Simulation summary

compound  case  method  remark  result
amorphous InGaZnO4 generated with a cooling rate of 270 K/ps  In atom (neighbours O at 2.06, 2.07, 2.13, 2.16 and 2.24 Å; nearest metal Zn at 2.87 Å; 7.41 Å from the defect) at an O vacancy holding one H (charge 0; as H on metal; the missing O was bonded to 2 In and 2 Zn; nearest metals Zn at 1.7 Å, Zn at 1.7 Å, In at 2.7 Å, Ga at 3.0 Å and In at 3.2 Å)  LAK on r2SCAN geometries  a learned potential made the glass; the structure isn't a minimum in HSE06; it may ionize in a larger cell; this form is never the stable one in HSE06  net s spin on the atom (in its PAW sphere) 0.003 electrons; net p spin on the atom (in its PAW sphere) 0.003 electrons; net d spin on the atom (in its PAW sphere) 0.001 electrons
amorphous In-Ga-O with In:Ga = 3:1  O atom (neighbours In at 2.06 Å (which has 5 O), In at 2.07 Å (5 O), In at 2.14 Å (5 O); 1.8 Å from the defect) at an O vacancy holding one H (charge 0; as H on metal; the missing O was bonded to 4 In; nearest metals In at 1.9 Å, In at 2.0 Å, In at 2.4 Å, In at 3.8 Å and In at 3.8 Å)  HSE06 on r2SCAN geometries  a learned potential made the glass; it may ionize in a larger cell; this form is never the stable one in HSE06  net s spin on the atom (in its PAW sphere) 0.006 electrons; net p spin on the atom (in its PAW sphere) 0.029 electrons
a-In–Ga–Zn–O with cation ratio In:Ga:Zn = 2:1:1  In atom (neighbours O at 2.06, 2.15, 2.20, 2.22 and 2.52 Å; nearest metal Ga at 3.04 Å; 1.91 Å from the defect) with the most spin in its sphere at an O vacancy (charge +1; the missing O was bonded to 3 In and 1 Ga; nearest metals In at 1.9 Å, Ga at 2.2 Å, In at 2.7 Å, In at 3.4 Å and In at 3.6 Å)  DFT-r2SCAN  a learned potential made the glass; this form is never the stable one in HSE06  net s spin on the atom (in its PAW sphere) 0.065 electrons; net p spin on the atom (in its PAW sphere) 0.055 electrons; net d spin on the atom (in its PAW sphere) 0.015 electrons
a-In–Ga–Zn–O with cation ratio In:Ga:Zn = 5:1:3  H atom (neighbours Zn at 1.79 Å (which has 4 O), In at 1.96 Å (5 O); nearest O at 2.33 and 2.41 Å) with the most spin in its sphere at interstitial H (charge 0; as H on metal; nearest metals Zn at 1.8 Å, In at 2.0 Å, In at 2.7 Å, Zn at 2.9 Å and Zn at 3.6 Å)  DFT-r2SCAN  a learned potential made the glass; the structure isn't a minimum in HSE06; this form is never the stable one in HSE06  net s spin on the atom (in its PAW sphere) 0.185 electrons
a-In–Ga–Zn–O with cation ratio In:Ga:Zn = 3:2:1  O atom (neighbours In at 2.07 Å (which has 4 O), In at 2.26 Å (6 O), In at 2.30 Å (5 O), In at 2.33 Å (5 O); 2.94 Å from the defect) at an O vacancy (charge +1; the missing O was bonded to 3 In; nearest metals In at 2.1 Å, In at 2.4 Å, In at 3.2 Å, In at 3.3 Å and Ga at 3.5 Å)  DFT-r2SCAN  a learned potential made the glass; it may ionize in a larger cell; this form is never the stable one in HSE06  net s spin on the atom (in its PAW sphere) 0.010 electrons; net p spin on the atom (in its PAW sphere) 0.013 electrons
amorphous In-Ga-Zn oxide (In:Ga:Zn = 1:1:4)  Zn atom (neighbours O at 1.97, 2.01, 2.03 and 2.12 Å; nearest metal Zn at 2.90 Å; 2.29 Å from the defect) at an O vacancy (charge +1; the missing O was bonded to 2 In and 2 Zn; nearest metals In at 1.7 Å, Zn at 2.0 Å, Zn at 2.3 Å, Ga at 3.0 Å and In at 3.1 Å)  HSE06 on r2SCAN geometries  a learned potential made the glass; this form is never the stable one in HSE06  net s spin on the atom (in its PAW sphere) 0.010 electrons; net p spin on the atom (in its PAW sphere) 0.009 electrons; net d spin on the atom (in its PAW sphere) 0.007 electrons
a-In–Ga–Zn–O with cation ratio In:Ga:Zn = 1:2:1  In atom (neighbours O at 2.10, 2.13, 2.13, 2.20, 2.26 and 2.34 Å; nearest metal Zn at 3.07 Å; 4.94 Å from the defect) at an O vacancy (charge +1; the missing O was bonded to 1 In and 2 Zn; nearest metals Zn at 1.8 Å, In at 1.8 Å, Zn at 1.9 Å, Ga at 3.5 Å and Ga at 3.7 Å)  LAK on r2SCAN geometries  a learned potential made the glass; this form is never the stable one in HSE06  net s spin on the atom (in its PAW sphere) 0.002 electrons; net p spin on the atom (in its PAW sphere) 0.001 electrons; net d spin on the atom (in its PAW sphere) 0.000 electrons
amorphous Ga-Zn oxide (Ga:Zn = 5:1)  Zn atom (neighbours O at 1.94, 1.94, 2.07 and 2.20 Å; nearest metal Ga at 3.12 Å; 2.19 Å from the defect) at an O vacancy (charge +1; the missing O was bonded to 3 Ga and 1 Zn; nearest metals Ga at 1.6 Å, Zn at 2.2 Å, Ga at 2.5 Å, Ga at 2.5 Å and Ga at 3.2 Å)  DFT-r2SCAN  a learned potential made the glass; this form is never the stable one in HSE06  net s spin on the atom (in its PAW sphere) 0.002 electrons; net p spin on the atom (in its PAW sphere) 0.002 electrons; net d spin on the atom (in its PAW sphere) 0.006 electrons
a-In–Ga–Zn–O with cation ratio In:Ga:Zn = 2:1:2  O atom (neighbours Ga at 1.84 Å (which has 4 O), In at 2.07 Å (4 O), In at 2.26 Å (7 O); 2.46 Å from the defect) at an O vacancy (charge +1; the missing O was bonded to 1 In, 1 Ga and 1 Zn; nearest metals Zn at 1.8 Å, In at 1.9 Å, Ga at 2.4 Å, Zn at 3.0 Å and In at 3.3 Å)  DFT-r2SCAN  a learned potential made the glass; this form is never the stable one in HSE06  net s spin on the atom (in its PAW sphere) 0.006 electrons; net p spin on the atom (in its PAW sphere) 0.060 electrons
amorphous Ga-Zn-O with Ga:Zn = 1:2  Zn atom (neighbours O at 1.90, 1.93, 2.05 and 2.24 Å; nearest metal Ga at 3.17 Å; 2.8 Å from the defect) at interstitial H (charge 0; as H on metal; nearest metals Zn at 1.9 Å, Zn at 1.9 Å, Zn at 2.8 Å, Ga at 2.9 Å and Ga at 3.4 Å)  LAK on r2SCAN geometries  a learned potential made the glass; the structure isn't a minimum in HSE06; this form is never the stable one in HSE06  net s spin on the atom (in its PAW sphere) -0.001 electrons; net p spin on the atom (in its PAW sphere) -0.001 electrons; net d spin on the atom (in its PAW sphere) 0.000 electrons
amorphous In-Ga-Zn oxide (In:Ga:Zn = 1:1:2)  In atom (neighbours O at 2.09, 2.15, 2.18, 2.25 and 2.28 Å; nearest metal Zn at 2.80 Å; 2.13 Å from the defect) at an O vacancy (charge +1; the missing O was bonded to 1 In, 1 Ga and 2 Zn; nearest metals Ga at 1.9 Å, Zn at 1.9 Å, In at 2.1 Å, Zn at 2.4 Å and In at 3.3 Å)  HSE06 on r2SCAN geometries  a learned potential made the glass; it may ionize in a larger cell; this form is never the stable one in HSE06  net s spin on the atom (in its PAW sphere) 0.008 electrons; net p spin on the atom (in its PAW sphere) 0.012 electrons; net d spin on the atom (in its PAW sphere) 0.007 electrons
amorphous In-Ga-Zn oxide (In:Ga:Zn = 1:3:6)  O atom (neighbours Zn at 1.93 Å (which has 3 O), Zn at 1.97 Å (4 O), Zn at 2.02 Å (4 O), Zn at 2.16 Å (4 O); 5.0 Å from the defect) at an O vacancy holding one H (charge 0; as H on metal; the missing O was bonded to 1 Ga and 3 Zn; nearest metals Ga at 1.8 Å, Zn at 2.0 Å, Zn at 2.0 Å, Zn at 2.6 Å and In at 3.3 Å)  HSE06 on r2SCAN geometries  a learned potential made the glass; this form is never the stable one in HSE06  net s spin on the atom (in its PAW sphere) 0.007 electrons; net p spin on the atom (in its PAW sphere) 0.058 electrons
amorphous In-Zn-O with In:Zn = 1:5  Zn atom (neighbours O at 1.96, 1.98, 2.01 and 2.12 Å; H at 1.76 Å; nearest metal Zn at 2.68 Å; 1.76 Å from the defect) at interstitial H (charge 0; as H on metal; nearest metals Zn at 1.7 Å, Zn at 1.8 Å, Zn at 2.9 Å, Zn at 3.2 Å and Zn at 3.2 Å)  DFT-r2SCAN  a learned potential made the glass; this form is never the stable one in HSE06  net s spin on the atom (in its PAW sphere) -0.008 electrons; net p spin on the atom (in its PAW sphere) -0.001 electrons; net d spin on the atom (in its PAW sphere) 0.068 electrons
a-Ga2O3  O atom (neighbours Ga at 1.84 Å (which has 4 O), Ga at 1.92 Å (5 O), Ga at 1.93 Å (3 O); 2.7 Å from the defect) at an O vacancy (charge +1; the missing O was bonded to 3 Ga; nearest metals Ga at 1.9 Å, Ga at 2.3 Å, Ga at 2.5 Å, Ga at 2.7 Å and Ga at 2.9 Å)  HSE06 on r2SCAN geometries  a learned potential made the glass; the structure isn't a minimum in HSE06; this form is never the stable one in HSE06  net s spin on the atom (in its PAW sphere) 0.014 electrons; net p spin on the atom (in its PAW sphere) 0.048 electrons
a-In–Ga–Zn–O with cation ratio In:Ga:Zn = 3:1:2  O atom (neighbours Ga at 1.88 Å (which has 4 O), Zn at 1.96 Å (4 O), In at 2.22 Å (6 O), In at 2.33 Å (5 O); 4.13 Å from the defect) at an O vacancy holding one H (charge 0; as H on metal; the missing O was bonded to 2 In, 1 Ga and 1 Zn; nearest metals Zn at 1.9 Å, Ga at 2.0 Å, In at 2.1 Å, In at 2.2 Å and Ga at 3.7 Å)  DFT-r2SCAN  a learned potential made the glass; it may ionize in a larger cell; this form is never the stable one in HSE06  net s spin on the atom (in its PAW sphere) 0.006 electrons; net p spin on the atom (in its PAW sphere) 0.031 electrons
amorphous In-Ga-Zn oxide (In:Ga:Zn = 5:1:6)  In atom (neighbours O at 1.98, 2.10, 2.10, 2.28 and 2.56 Å; nearest metal Ga at 3.08 Å; 2.72 Å from the defect) at an O vacancy holding one H (charge 0; as H on metal; the missing O was bonded to 3 In and 1 Ga; nearest metals In at 2.2 Å, Ga at 2.5 Å, In at 2.7 Å, In at 2.9 Å and Zn at 3.4 Å)  LAK on r2SCAN geometries  a learned potential made the glass; it may ionize in a larger cell; this form is never the stable one in HSE06  net s spin on the atom (in its PAW sphere) 0.003 electrons; net p spin on the atom (in its PAW sphere) 0.001 electrons; net d spin on the atom (in its PAW sphere) 0.000 electrons